1. free pair of neutral potassium and technetium atoms, lowest electronic state found, head-on collision, by centre-of-mass energy: scalar-relativistic r²SCAN (remark: not checked against measurements) distance of closest approach r_0 at E = 1000 eV 0.567 Å, distance of closest approach r_0 at E = 3000 eV 0.3883 Å
2. aqueous [Fe(C10H12N2O8)(H2O)]⁻ ion, pentagonal bipyramidal, sextet, ligand bound by 2 amine N and 4 carboxyl O; ligand, in any protonation state: ethylenediaminetetraacetate: B3LYP-D4/C-PCM with 12 explicit outer waters (remark: a ligand is largely a radical, so the oxidation state is only formal) mean iron–carboxyl oxygen bond length 2.053 Å, mean Fe–N_amine distance 2.369 Å, mean bond length ⟨Fe–O_w⟩ 2.097 Å, hydrogen-bond number N_HB (donor: solute, acceptor: outer waters) 2, n_HB accepted from outer-shell waters 7
3. an isolated pair of neutral Cu and Cd atoms, lowest electronic state found, head-on collision, by centre-of-mass energy: scalar-relativistic ωB97M-V (remark: not checked against measurements) distance of closest approach r_0 at E = 1 eV 2.002 Å, distance of closest approach r_0 at E = 3 eV 1.841 Å, distance of closest approach r_0 at E = 10 eV 1.608 Å, distance of closest approach r_0 at E = 30 eV 1.369 Å, distance of closest approach r_0 at E = 100 eV 1.101 Å, distance of closest approach r_0 at E = 300 eV 0.853 Å
4. the reaction SiH2N(CH3)2* → N(CH3)2* + SiH2* on Si-terminated TaSi2(10-12): RPBE//rev-vdW-DF2 (remark: not checked against measurements) energy change of the surface reaction, each species adsorbed on its own 0.04 eV
5. gaseous LaMe2, name: dimethyllanthanum: ωB97M-V//ωB97X-D3(BJ) La 6s component of the MO emptied upon vertical ionization 60 %, La 5d component of the MO emptied upon vertical ionization 31 %, ionized-orbital character not attributable to occupied free-atom shells (vertical ionization) 8 %, RMS radius of the orbital vacated by vertical ionization 2.3 Å
6. bare Cu(111) vs. a-SiO2 (4.1 OH/nm²), initial uptake of triethylaluminium after the inhibitor (dimethylamino)trimethylsilane (100 Pa; a layer with a one-molecule gap in each cell wherever it stays), precursor at 10 Pa: transition-state theory on r²SCAN+rVV10 (no better than guessing on published processes) (remark: this method missed its lab check on sticking probabilities; first steps on ideal surfaces, not a film's selectivity; one patch of a glass that a learned potential made; the slab has a lower form; this approach missed its lab check on selectivity; uptake on Cu(111) may be too high; uptake on SiO2 may be too high) log10 of the uptake rate ratio of Cu(111) to SiO2 at 150 °C 1.7, log10 of the uptake rate ratio of Cu(111) to SiO2 at 250 °C 2.5
7. the gas-phase ion-pair formation e⁻ + MnI(CO)3 → MnI(CO)2⁻ + CO⁺ + e⁻: r²SCAN-D4//ωB97X-D3(BJ) (remark: not checked against measurements; the double hybrid and the other functionals disagree; a ground state's spin is unsure) thermodynamic energy threshold E_thr at 0 K 13.29 eV
8. gas-phase proton-transfer reaction WCl6 + CH3OH → W(CH3O)Cl5 + HCl: transition-state theory with Eckart tunneling on ωB97M-V//ωB97X-D3(BJ) (ωB97X-V for some structures) (remark: this method missed its lab check on rates; part of the path wasn't followed, so the barrier may be higher) log10 rate constant (cm3 molecule-1 s-1, 100 °C, high-P limit) -22.4, log10 rate constant (cm3 molecule-1 s-1, 200 °C, high-P limit) -20.6, log10 rate constant (cm3 molecule-1 s-1, 300 °C, high-P limit) -19.3, log10 rate constant (cm3 molecule-1 s-1, 400 °C, high-P limit) -18.4
9. a-In-Ga-O (cation ratio In:Ga = 2:1), In atom (bonded to 5 O; to 6 O without the defect; 2.46 Å from the defect) at an O vacancy (charge +2; the missing O was bonded to 2 In and 1 Ga; nearest metals Ga at 1.8 Å, In at 2.5 Å, In at 2.6 Å, In at 2.9 Å and In at 3.4 Å): DFT-r2SCAN (remark: not checked against measurements; a learned potential made the glass; includes a lasting rearrangement of the glass; without the cell's charged background, about 0.2 eV higher per unit of positive charge; with the core hole its sign may differ) initial-state contribution to the In 1s binding energy shift from the average over In atoms in the defect-free film 0.25 eV, In 1s binding energy shift in the initial-state approximation, relative to the same atom without the defect 0.51 eV
10. Ru-substituting Si at the [001] symmetric tilt Σ5 (310) grain boundary in CsCl-type RuAl, substituting for Ru 0.6 Å from the boundary plane, one solute atom per 0.84 nm²: DFT-r2SCAN (remark: not checked against measurements) segregation energy relative to a substitutional site in bulk RuAl (negative = favorable segregation) 0.08 eV
11. the reaction MoF6* + Si* → MoF5* + SiF* on Si-terminated tetragonal MoSi2(112): optB88-vdW//rev-vdW-DF2 (remark: this method puts whole depositions too far uphill; the surface itself rearranges) energy change of the surface reaction, each species adsorbed on its own -0.50 eV
12. a-InGaZnO4 cooled at a rate of 270 × 10¹² K/s, O atom (neighbours Ga at 1.85 Å (which has 3 O), Zn at 1.94 Å (4 O), In at 2.19 Å (6 O), Zn at 2.34 Å (4 O); 2.92 Å from the defect) at an O vacancy (charge +1; the missing O was bonded to 2 Ga and 1 Zn; nearest metals Ga at 1.8 Å, Ga at 2.0 Å, Zn at 2.5 Å, Zn at 3.1 Å and In at 3.3 Å): HSE06 on r²SCAN geometries (remark: not checked against measurements; a learned potential made the glass; this form is never the stable one in HSE06) one-third of the trace of the ¹⁷O hyperfine tensor -23.1 MHz, smallest-magnitude principal component of the oxygen-17 hyperfine interaction -16.0 MHz, principal value of A(¹⁷O) with the second-largest magnitude -16.2 MHz, largest-magnitude principal value of the ¹⁷O hyperfine tensor -37.3 MHz
13. C2H4* → CH2CH* + H* on Ir(111) already carrying 3.9 × 10¹⁴ CH3C/cm², 1.03 nm² cell: harmonic transition-state theory on RPBE//rev-vdW-DF2 log10 k_fwd (s⁻¹) at 200 °C 7.7, log10 k_fwd (s⁻¹) at 300 °C 8.6, log10 k_fwd (s⁻¹) at 400 °C 9.2, log10(k_rev/s⁻¹) at 300 °C, per site at unit coverages 7.7
14. gas-phase dissociative electron attachment e⁻ + SiF(OEt) → SiF⁻ + OEt: PBE0-D3(BJ)//ωB97X-D3(BJ) (remark: not checked against measurements; a structure keeps a stray imaginary mode) thermodynamic energy threshold E_thr at 0 K 3.76 eV
15. methylated amorphous SiO2 (a model of SiOCH), with 2.8 Si-CH3 and 1.4 OH per nm², Co(CO)3(NO) adsorbed, 1.45 nm² cell: transition-state theory on ωB97M-V//r²SCAN+rVV10 (remark: not checked against measurements; its electronic state is in doubt; one patch of a glass that a learned potential made; the slab may have a lower form) Arrhenius E_a for molecular desorption at 250 °C 0.43 eV, log10 of the molecular desorption rate constant in s⁻¹ at 150 °C 11.8, log10 of the molecular desorption rate constant in s⁻¹ at 250 °C 12.8
16. reaction Ti(CH3CH(CH3)O)3(NH2)* → Ti(CH3CH(CH3)O)3* + NH2* on N/Ti-terminated TiN(100): optB88-vdW//rev-vdW-DF2 (remark: this method puts whole depositions too far uphill) energy change of the surface reaction, each species adsorbed on its own 1.63 eV
17. isolated neutral P–P atom pair, lowest electronic state found, relative to the separate atoms: scalar-relativistic MP2 (remark: not checked against measurements) interaction energy ΔE_int at 1.5 Å 0.514 eV, interaction energy ΔE_int at 1.6 Å -2.331 eV, interaction energy ΔE_int at 1.8 Å -4.641 eV
18. C2/m β-Ga2O3 as a free-standing (-201) film of 6 cation layers, indexed on a 12.2 × 3.0 × 5.8 Å cell, 2×1 cell, with 4 H2O taken up on each face per 45 Å² cell: r²SCAN on r²SCAN+rVV10 geometries (remark: not checked against measurements; some molecules are loosely bound and turn easily; sensitive to the arrangement of H) vacuum-level difference ΔE_vac between the two sides (absolute value) 0.01 eV
19. pentamolybdenum trisilicide [I4/mcm], carbon interstitial (C_i): PBEsol + defect scattering theory (remark: not checked against measurements) direction-averaged residual resistivity per atomic percent in the dilute limit 33.9 μΩ cm per at.%
20. oxygen vacancy in amorphous indium–gallium–zinc oxide (In:Ga:Zn atomic ratio 1:2:1), 171-atom sample no. 8: HSE06 (relaxed in HSE06) (remark: a learned potential made the glass; not checked against measurements; the highest saddle's energy is only estimated; corrected for the glass's own relaxation) percolation threshold energy for long-range hopping above the most stable site, charge state +2 1.34 eV
21. single O-for-Cu substitution 1.0 Å under the terminating Al plane of θ-CuAl2(001), O relaxes off the site: RPBE on rescaled rev-vdW-DF2 geometries (remark: the same calculation in rev-vdW-DF2 missed its lab check on pure metals; reference state: metastable, as the impurity lies lower away from the site) segregation energy E_seg with respect to the same type of site at a depth of 3.5 Å (negative if this site is favoured) -1.32 eV
22. wurtzite AlN doped with 16.7% Lu on the cation sites, (0001) film at +2% biaxial strain, one quasi-random Al40Lu8N48 cell, single domain: r²SCAN+rVV10 (remark: not checked against measurements) piezoelectric coefficient e33 2.33 C/m², piezoelectric coefficient e31 -0.62 C/m², piezoelectric coefficient e15 -0.18 C/m², e31,eff of a substrate-clamped thin film -1.71 C/m²
23. WO(OH)* + H* -> WO* + H2O* step on the Si-terminated tetragonal WSi2(112) slab: harmonic transition-state theory on optB88-vdW//rev-vdW-DF2 (remark: the same calculation in rev-vdW-DF2 missed its lab check on barriers; the saddle is only one stage's, and another may be higher; DFT didn't follow the whole path) log₁₀(k_1/s⁻¹), forward step, per site with θ = 1 for each adsorbed reactant, T = 200 °C -7.2, log₁₀(k_1/s⁻¹), forward step, per site with θ = 1 for each adsorbed reactant, T = 300 °C -3.8, log₁₀(k_1/s⁻¹), forward step, per site with θ = 1 for each adsorbed reactant, T = 400 °C -1.4, log10(k_rev/s⁻¹) at 300 °C, per site at unit coverages 8.1
24. intermediate species in the vapor-phase reaction between SiH3N(CH3)2 and SiHCl3 that yields SiH3SiCl3 and HN(CH3)2, singlet, whose only reacting bonds are the old Si-N and the new H-N: ωB97X-D3(BJ) silicon–nitrogen distance for the bond that the reaction cleaves 1.85 Å, silicon-nitrogen bond order from Mayer analysis for the bond that the reaction breaks 0.81, hydrogen–silicon distance for the bond that the reaction cleaves 2.77 Å, hydrogen-silicon bond order from Mayer analysis for the bond that the reaction breaks 0.00, Si–Si distance (bond formed in the reaction) 4.47 Å, MBO(Si–Si) for the bond made in the reaction 0.00